According to r2SCAN, LaVO2N [P212121] has a ΔH$_{f}$ of -2.68 eV per atom.